DFT results

ScTaRh6 (Fm-3m) | r²SCAN | CIELAB lightness L* 80 | a* value 1 | color parameter b* -2 | CIE 1976 a,b chroma 2
La8Zn2Sn (C2/m) | r²SCAN | CIELAB lightness L* 84 | a* value 0.00 | color parameter b* 2 | CIE 1976 a,b chroma 2
CaMg7 (P-6m2) | r²SCAN | CIELAB lightness L* 96 | a* value -1 | color parameter b* 3 | CIE 1976 a,b chroma 3
Zr3Te4 (C2/m) | r²SCAN+rVV10 | CIELAB lightness L* 64 | a* value -1 | color parameter b* -4 | CIE 1976 a,b chroma 4
InGa14Al (Amm2) | r²SCAN | CIELAB lightness L* 97 | a* value 0.00 | color parameter b* 0.00 | CIE 1976 a,b chroma 0.00
Hf3Ir2Zn (P4/mmm) | r²SCAN | CIELAB lightness L* 78 | a* value -1 | color parameter b* 10 | CIE 1976 a,b chroma 10
BaCaMg2Pd (P4/mmm) | r²SCAN | CIELAB lightness L* 75 | a* value 1 | color parameter b* 4 | CIE 1976 a,b chroma 4
Pt3AlO8 (R-3m) | r²SCAN+rVV10 | CIELAB lightness L* 51 | a* value -2 | color parameter b* -8 | CIE 1976 a,b chroma 8